First-principles data

Task: estimate the DFT-PBEsol result for a sheet of SnSb2S2Te2 (-1% biaxial strain in its plane).
Answer: theoretical electronic band gap 0.49 eV

Q: What does HSE06@PBE give for a nanosheet of LiBr (lithium bromide) (+0.8% equibiaxial in-plane strain)?
A: The theoretical electronic band gap is 6.41 eV.

Q: What does DFT (LDA) give for Cl8SbTa (P2)?
A: The theoretical electronic band gap is 1.72 eV.

Q: What does DFT (r2SCAN) give for ScGaN2 (scandium gallium nitride) (R-3m)?
A: The theoretical electronic band gap is 1.90 eV.

Q: What does RPBE give for AsCa3Sb (Pmm2) ((001) plane strained biaxially by +2%, remaining dimensions unchanged)?
A: The theoretical electronic band gap is 0.90 eV.

Task: estimate the hybrid DFT (HSE06) result for Sc2InN3 (scandium indium nitride) (P-3m1) (+1.2% shear, axes [0001] and [1-100]).
Answer: theoretical electronic band gap 1.53 eV

Task: estimate the DFT-PBE result for K2CuSb (Cmcm) (+2% biaxial strain in the (001) plane, other dimensions held).
Answer: theoretical electronic band gap 1.03 eV

Q: What does rSCAN give for γ′-AlCu3?
A: The theoretical electronic band gap is 0.00 eV.